- Cu2HgSnS4 in I-42m, +2% uniaxial strain along [110]: PET-OMat-S (machine-learned potential) frequency of the lowest Γ-point optical mode (negative values denote imaginary frequencies) 42.81 1/cm
- BaBrClH in Pm, monoclinic, at 4 GPa: r2SCAN meta-GGA frequency of the lowest Γ-point optical mode (negative values denote imaginary frequencies) 51.90 1/cm
- CuGaRhTi in F-43m, cubic, (111) biaxial strain, ε = -2.4%: HSE06 hybrid DFT frequency of the lowest Γ-point optical mode (negative values denote imaginary frequencies) 102.8 1/cm
- F₄Li₂Zn in I4/mmm, tetragonal: GGA-PBEsol frequency of the lowest Γ-point optical mode (negative values denote imaginary frequencies) -231.0 1/cm, ⟨ε∞⟩ 2.149, directionally averaged long-wavelength refractive index 1.466, birefringence (ne − no) -0.033